Crystal & Symmetry & Theory & ρ [g/cm^3] & Energy above the lowest-energy combination of other phases [meV per atom] \\
\hline
orthorhombic LiMnFeO4 & No. 31 & r2SCAN+U & 4.46 & 59 \\